At the PBEsol+DMFT level, MoSi2-type Cr$_2$Al shows a largest lasting moment of a d shell in the paramagnet of 0.275 μB, a largest instantaneous moment of a d shell of 1.950 μB and a mass enhancement of the quasiparticles of 1.336.
According to PBEsol+DMFT, Ta$_2$Nb$_4$CN$_2$ (C2) has a largest lasting moment of a d shell in the paramagnet of 0.055 μB, a largest instantaneous moment of a d shell of 1.682 μB and a mass enhancement of the quasiparticles of 1.062.
According to PBEsol+DMFT, stannite-type Cu$_2$CoGeSe$_4$ has a largest lasting moment of a d shell in the paramagnet of 2.732 μB and a largest instantaneous moment of a d shell of 2.806 μB.
At the PBEsol+DMFT level, TaNiGa (F-43m) ((001) in-plane biaxial strain of -2%) shows a largest lasting moment of a d shell in the paramagnet of 0.000 μB and a largest instantaneous moment of a d shell of 1.052 μB.
According to PBEsol+DMFT, YScTi (I4mm) has a largest lasting moment of a d shell in the paramagnet of 0.309 μB, a largest instantaneous moment of a d shell of 1.716 μB and a mass enhancement of the quasiparticles of 1.128.
At the PBEsol+DMFT level, TaCoIr$_2$ (I-4m2) shows a largest lasting moment of a d shell in the paramagnet of 0.245 μB, a largest instantaneous moment of a d shell of 1.503 μB and a mass enhancement of the quasiparticles of 1.204.
At the PBEsol+DMFT level, MoGaOCl4 (C2) shows a largest lasting moment of a d shell in the paramagnet of 0.872 μB and a largest instantaneous moment of a d shell of 1.705 μB.
According to PBEsol+DMFT, MnP-type NiSi (-3% axial strain in the [001] direction) has a largest lasting moment of a d shell in the paramagnet of 0.018 μB, a largest instantaneous moment of a d shell of 0.971 μB and a mass enhancement of the quasiparticles of 1.102.
At the PBEsol+DMFT level, Mo$_2$In$_3$Sb (Fmm2) shows a largest lasting moment of a d shell in the paramagnet of 0.163 μB, a largest instantaneous moment of a d shell of 1.778 μB and a mass enhancement of the quasiparticles of 1.152.
At the PBEsol+DMFT level, kotulskite (PdTe) shows a largest lasting moment of a d shell in the paramagnet of 0.033 μB, a largest instantaneous moment of a d shell of 0.746 μB and a mass enhancement of the quasiparticles of 1.031.
According to PBEsol+DMFT, Ta$_3$OsRu$_2$Fe$_3$Zn$_3$ (Imm2) has a largest lasting moment of a d shell in the paramagnet of 0.674 μB, a largest instantaneous moment of a d shell of 1.830 μB and a mass enhancement of the quasiparticles of 1.500.
According to PBEsol+DMFT, Y3TiO (Pm-3m) (on the lattice of Y3ZrO) has a largest lasting moment of a d shell in the paramagnet of 1.027 μB, a largest instantaneous moment of a d shell of 1.891 μB and a mass enhancement of the quasiparticles of 1.500.
According to PBEsol+DMFT, BaSr$_3$Co$_2$Pd$_2$N$_2$ (Fmmm) has a largest lasting moment of a d shell in the paramagnet of 1.582 μB and a largest instantaneous moment of a d shell of 1.960 μB.
At the PBEsol+DMFT level, TiRhCuPb (F-43m) shows a largest lasting moment of a d shell in the paramagnet of 0.121 μB, a largest instantaneous moment of a d shell of 1.620 μB and a mass enhancement of the quasiparticles of 1.168.
According to PBEsol+DMFT, L12 VPd$_3$ (remark: not the ground state) has a largest lasting moment of a d shell in the paramagnet of 1.741 μB, a largest instantaneous moment of a d shell of 2.448 μB and a mass enhancement of the quasiparticles of 2.606.
At the PBEsol+DMFT level, Zr$_2$Ti$_2$PbAs (I4mm) (at the lattice parameters of Zr$_2$Ti$_2$PbSb) shows a largest lasting moment of a d shell in the paramagnet of 0.388 μB, a largest instantaneous moment of a d shell of 1.690 μB and a mass enhancement of the quasiparticles of 1.306.
At the PBEsol+DMFT level, FeTaO$_4$ (I-4m2) ((001) in-plane biaxial strain of -3.6%) shows a largest lasting moment of a d shell in the paramagnet of 4.700 μB and a largest instantaneous moment of a d shell of 4.728 μB.
At the PBEsol+DMFT level, TiSi$_3$C$_4$ (R3m) shows a largest lasting moment of a d shell in the paramagnet of 0.000 μB and a largest instantaneous moment of a d shell of 1.465 μB.
According to PBEsol+DMFT, PdAgO$_2$ (Pmmm) has a largest lasting moment of a d shell in the paramagnet of 0.030 μB, a largest instantaneous moment of a d shell of 0.869 μB and a mass enhancement of the quasiparticles of 1.016.
According to PBEsol+DMFT, HfTiIr6 (Fm-3m) has a largest lasting moment of a d shell in the paramagnet of 0.000 μB, a largest instantaneous moment of a d shell of 1.562 μB and a mass enhancement of the quasiparticles of 1.008.
At the PBEsol+DMFT level, CoCu3 (C2/m) shows a largest lasting moment of a d shell in the paramagnet of 0.890 μB, a largest instantaneous moment of a d shell of 1.614 μB and a mass enhancement of the quasiparticles of 2.431.
At the PBEsol+DMFT level, TaVCu$_6$Zn$_4$ (I4/mmm) shows a largest lasting moment of a d shell in the paramagnet of 0.560 μB, a largest instantaneous moment of a d shell of 1.982 μB and a mass enhancement of the quasiparticles of 1.192.
According to PBEsol+DMFT, TiFeNiAl (F-43m) ((001) in-plane biaxial strain of +1.5%) has a largest lasting moment of a d shell in the paramagnet of 0.514 μB, a largest instantaneous moment of a d shell of 1.736 μB and a mass enhancement of the quasiparticles of 1.624.
According to PBEsol+DMFT, ZrRhSi (Pnma) has a largest lasting moment of a d shell in the paramagnet of 0.051 μB, a largest instantaneous moment of a d shell of 1.209 μB and a mass enhancement of the quasiparticles of 1.036.
According to PBEsol+DMFT, Hf$_2$Mo (C2/m) has a largest lasting moment of a d shell in the paramagnet of 0.149 μB, a largest instantaneous moment of a d shell of 1.722 μB and a mass enhancement of the quasiparticles of 1.047.
At the PBEsol+DMFT level, SrRuP (P4/nmm) shows a largest lasting moment of a d shell in the paramagnet of 0.071 μB, a largest instantaneous moment of a d shell of 1.421 μB and a mass enhancement of the quasiparticles of 1.057.
At the PBEsol+DMFT level, Mn4HgSTe4 (R3m) (on the lattice of Mg4HgSTe4) shows a largest lasting moment of a d shell in the paramagnet of 4.863 μB and a largest instantaneous moment of a d shell of 4.877 μB.
According to PBEsol+DMFT, Hf$_2$ZrVZn$_2$Ga$_2$ (C222) has a largest lasting moment of a d shell in the paramagnet of 0.901 μB, a largest instantaneous moment of a d shell of 2.099 μB and a mass enhancement of the quasiparticles of 1.439.
According to PBEsol+DMFT, Co$_3$Si (Pm-3m) (+1.5% biaxial strain in (111), no Poisson relaxation) has a largest lasting moment of a d shell in the paramagnet of 0.545 μB, a largest instantaneous moment of a d shell of 1.518 μB and a mass enhancement of the quasiparticles of 1.948.
At the PBEsol+DMFT level, Heusler FeCo$_2$Ge (+0.8% axial strain in the [111] direction) shows a largest lasting moment of a d shell in the paramagnet of 2.576 μB and a largest instantaneous moment of a d shell of 2.763 μB.
According to PBEsol+DMFT, YCo$_2$P$_2$ (Fmmm) has a largest lasting moment of a d shell in the paramagnet of 0.364 μB, a largest instantaneous moment of a d shell of 1.382 μB and a mass enhancement of the quasiparticles of 1.672.
At the PBEsol+DMFT level, Heusler NbCo$_2$Al (under +3% shear between [001] and [110]) shows a largest lasting moment of a d shell in the paramagnet of 0.559 μB, a largest instantaneous moment of a d shell of 1.709 μB and a mass enhancement of the quasiparticles of 2.031.